Calculated properties

Ti$_{3}$O$_{4}$ [P1, No. 1] by r2SCAN+U => density 4.51 g/cc, energy above the lowest-energy combination of other phases 49 meV atom⁻¹
Li$_{2}$SrAl$_{2}$O$_{2}$N$_{2}$ [P4$_{2}$/m, No. 84] by r2SCAN meta-GGA => density 3.57 g/cc, energy above the lowest-energy combination of other phases 10 meV atom⁻¹, cohesive energy (E$_{coh}$) 5.08 eV per atom
YSiTe3 [R-3] by r2SCAN meta-GGA => density 4.76 g/cc, energy above the lowest-energy combination of other phases 9 meV atom⁻¹, cohesive energy (E$_{coh}$) 4.04 eV per atom
La$_{6}$Pd$_{16}$Al$_{7}$ [Fm$\bar{3}$m, No. 225] by r2SCAN meta-GGA => density 8.41 g/cc, energy above the lowest-energy combination of other phases 52 meV atom⁻¹, cohesive energy (E$_{coh}$) 4.80 eV per atom, DOS at the Fermi level 0.66 per eV per atom
Si$_{5}$O$_{4}$Se$_{6}$ [I$\bar{4}$, No. 82] by r2SCAN meta-GGA => density 2.69 g/cc, energy above the lowest-energy combination of other phases 56 meV atom⁻¹, cohesive energy (E$_{coh}$) 4.79 eV per atom
Ba$_{2}$Sr$_{2}$Ca$_{2}$H$_{7}$Cl$_{4}$F [Pmm2, No. 25] by r2SCAN meta-GGA => density 3.42 g/cc, energy above the lowest-energy combination of other phases 40 meV atom⁻¹, cohesive energy (E$_{coh}$) 3.61 eV per atom
Th$_{3}$As$_{5}$S [C2/m, No. 12] by r2SCAN meta-GGA => density 8.56 g/cc, energy above the lowest-energy combination of other phases -3 meV atom⁻¹, DOS at the Fermi level 0.22 per eV per atom
NaGdAu$_{14}$Se$_{16}$ [C2/m, No. 12] by r2SCAN+rVV10 => density 9.17 g/cc, energy above the lowest-energy combination of other phases 45 meV atom⁻¹, cohesive energy (E$_{coh}$) 3.43 eV per atom
Na$_{2}$Mo$_{3}$Te$_{4}$ [P$\bar{1}$, No. 2] by r2SCAN+rVV10 => density 6.25 g/cc, energy above the lowest-energy combination of other phases 57 meV atom⁻¹, cohesive energy (E$_{coh}$) 3.89 eV per atom
VMoAs$_{22}$Te$_{12}$Se$_{24}$ [P1, No. 1] by r2SCAN+rVV10 => density 5.59 g/cc, energy above the lowest-energy combination of other phases 24 meV atom⁻¹, cohesive energy (E$_{coh}$) 3.02 eV per atom
Y$_{5}$GaTe$_{5}$ [C2/m, No. 12] by r2SCAN+rVV10 => density 5.62 g/cc, energy above the lowest-energy combination of other phases 36 meV atom⁻¹, cohesive energy (E$_{coh}$) 4.89 eV per atom, DOS at the Fermi level 0.11 per eV per atom
Cu2BeSnS4 [I-4] by r2SCAN meta-GGA => density 4.33 g/cc, energy above the lowest-energy combination of other phases 16 meV atom⁻¹, cohesive energy (E$_{coh}$) 3.94 eV per atom
Li$_{2}$NiO$_{3}$ [C2/m, No. 12] by r2SCAN+U => density 4.24 g/cc, energy above the lowest-energy combination of other phases -43 meV atom⁻¹
Zr$_{6}$In$_{3}$C$_{4}$ [P6$_{3}$/mmc, No. 194], non-spin-polarized by r2SCAN meta-GGA => density 7.02 g/cc, cohesive energy (E$_{coh}$) 6.36 eV per atom, DOS at the Fermi level 0.198 per eV per atom
alpha-silver metavanadate by r2SCAN+U => density 4.75 g/cc, energy above the lowest-energy combination of other phases 7 meV atom⁻¹ [observed: AgVO3 (orthorhombic): density 5200 kg/m³]
PtThTe [P4/nmm] by r2SCAN+rVV10 => density 11.77 g/cc, energy above the lowest-energy combination of other phases 40 meV atom⁻¹, cohesive energy (E$_{coh}$) 6.32 eV per atom, DOS at the Fermi level 0.29 per eV per atom